## α-Al2O3(0001) slab with a fluorinated surface holding 15.3 F per nm², ligand transfer F* + SiCl2(CH3)2 → Cl* + SiFCl(CH3)2, which hands Cl to a top Al atom (originally bonded to 3 O and 3 F), lateral cell area of 1.37 nm²
ωB97M-V//r²SCAN+rVV10 results
remark: r2SCAN+rVV10 missed its lab check on barriers; a surface atom is also pulled from its site; the product has a lower form
overall activation barrier including product desorption (maximum energy increase from any state to a subsequent one): 3.09 eV

## aminated monoclinic HfO2(001), with 3.8 bridging NH2 and 3.8 bridging OH per nm², etch step *Hf + *NH2 + HF(g) + H2O(g) → *Hf-F + H2O(g) + NH3(g) (HF turning NH2 into NH3, with H2O as the proton's relay), lateral cell area of 1.06 nm²
HSE06-D3(BJ)//r²SCAN+rVV10 results
remark: not checked against measurements; a better way to the gas may need less; the surface is metastable, as it has a lower form
overall activation barrier including product desorption (maximum energy increase from any state to a subsequent one): 1.76 eV

## Ru(0001) with 1.0 F per nm² on its terrace, etch step *RuOF2 + *F → RuOF3(g) (the Ru is an adatom, and takes F from the terrace), 1.01 nm² cell
rev-vdW-DF2//r²SCAN+rVV10 results
remark: not checked against measurements; the open-shell product is less sure
overall activation barrier including product desorption (maximum energy increase from any state to a subsequent one): 4.74 eV

## low-cristobalite SiO2(101) carrying 4.9 single silanol (≡Si–OH) sites per nm², etch step (*NH)(*O)2SiF + HF(g) + H2O(g) → (*NH)(*O)SiF2 + *OH + H2O(g) (HF breaking the Si-O back bond, with H2O as the proton's relay; NH in place of one of the site's O neighbours), periodic slab with a lateral area of 1.63 nm²
rev-vdW-DF2//r²SCAN+rVV10 results
remark: r2SCAN+rVV10 missed its lab check on barriers; a better way to the gas may need less
overall Ea (max. rise from any state to a later one, incl. desorption): 1.44 eV